First-principles data

* Al3Os2 (I4/mmm, tetragonal), off-stoichiometric, +0.2 at.% Os: r²SCAN + transition-state theory with r²SCAN vibrations (remark: this method missed its lab check on diffusion in compounds; uses lower magnetic states in which it wasn't relaxed; a lower path may exist) Arrhenius activation energy at 300 °C of the net-transport (not tracer) diffusivity of Al (along c) 4.21 eV, log10 of the net-transport (not tracer) diffusivity of Al in cm²/s at 100 °C (along c) -57.7, log10 of the net-transport (not tracer) diffusivity of Al in cm²/s at 300 °C (along c) -37.8, log10 of the net-transport (not tracer) diffusivity of Al in cm²/s at 400 °C (along c) -32.4, prefactor of the net-transport (not tracer) diffusivity of Al (along c) 0.1 cm²/s, activation volume of the net-transport (not tracer) diffusivity of Al (along c) 1.02 atomic volumes
* AlZr (Cmcm, orthorhombic), off-stoichiometric, +0.2 at.% Al: RPBE + transition-state theory with r²SCAN vibrations (remark: the same calculation in r2SCAN missed its lab check on diffusion in compounds; a lower path may exist) Arrhenius activation energy at 300 °C of the net-transport (not tracer) diffusivity of Al (along a) 2.34 eV, log10 of the net-transport (not tracer) diffusivity of Al in cm²/s at 100 °C (along a) -34.0, log10 of the net-transport (not tracer) diffusivity of Al in cm²/s at 300 °C (along a) -23.0, log10 of the net-transport (not tracer) diffusivity of Al in cm²/s at 400 °C (along a) -19.9